Computed values

HSE06 predicts that cubic TaSTe (space group F4̄3m, no. 216) has a near-Fermi-level density of states (DOS, window half-width ≈ 0.4 eV) of 0.536 states/eV per atom.
r²SCAN predicts that orthorhombic LiMgCu₁₂Al₂ (space group Imm2, no. 44) ((010) biaxial strain, ε = +1.6%) has a near-Fermi-level density of states (DOS, window half-width ≈ 0.4 eV) of 0.260 states/eV per atom, an energy difference ΔE with respect to the unstrained lattice of 5.081 meV per atom and a mean in-plane stress (negative in compression) of 4.080 GPa.
LDA predicts that monoclinic ordered VS₀.₅Te₀.₇₅Se₀.₇₅ (space group Pm, no. 6) has a near-Fermi-level density of states (DOS, window half-width ≈ 0.4 eV) of 0.699 states/eV per atom, a spin polarization near EF of -11.93 % and a highest spin magnetic moment among all atomic sites of 0.637 μB.
HISS+SOC gives orthorhombic La₄PtSeS₂ (space group Imma, no. 74) (Imma configuration, 46% heteroatomic pairs) a near-Fermi-level density of states (DOS, window half-width ≈ 0.4 eV) of 0.496 states/eV per atom.
TM gives monoclinic Ti₂Nb₄Mo₈AlAg (space group C2/m, no. 12) a near-Fermi-level density of states (DOS, window half-width ≈ 0.4 eV) of 0.999 states/eV per atom.
PBEsol predicts that tetragonal Pt₃CuNiAl₃ (space group I4mm, no. 107) ((100) biaxial strain, ε = -1%) has a near-Fermi-level density of states (DOS, window half-width ≈ 0.4 eV) of 0.450 states/eV per atom, an energy difference ΔE with respect to the unstrained lattice of 2.560 meV per atom and a mean in-plane stress (negative in compression) of -2.633 GPa.
HSE12s predicts that Co3Au3Sn2 (space group Pm) has a near-Fermi-level density of states (DOS, window half-width ≈ 0.4 eV) of 0.248 states/eV per atom and a highest spin magnetic moment among all atomic sites of 1.991 μB.
PBEsol gives tetragonal FeGaO₄ (space group I4₁md, no. 109) a near-Fermi-level density of states (DOS, window half-width ≈ 0.4 eV) of 0.337 states/eV per atom and a highest spin magnetic moment among all atomic sites of 1.999 μB.
r²SCAN predicts that orthorhombic VMoB₃ (space group Amm2, no. 38) (Amm2 configuration, 56% heteroatomic pairs) has a near-Fermi-level density of states (DOS, window half-width ≈ 0.4 eV) of 0.372 states/eV per atom and an energy difference ΔE with respect to the C2/m ordered configuration of -5.887 meV per atom.
BLYP predicts that trigonal Pb₃In₂Zn₂P₄ (space group P3̄m1, no. 164) has a near-Fermi-level density of states (DOS, window half-width ≈ 0.4 eV) of 0.285 states/eV per atom.
LDA gives tetragonal CaCrCoC₂ (space group I4̄m2, no. 119) (up-up-down magnetic order) a near-Fermi-level density of states (DOS, window half-width ≈ 0.4 eV) of 0.696 states/eV per atom.
HSE06 predicts that G-phase MnAl₁₂ (+1.5% biaxial strain parallel to (001), zero out-of-plane strain) has a near-Fermi-level density of states (DOS, window half-width ≈ 0.4 eV) of 0.211 states/eV per atom.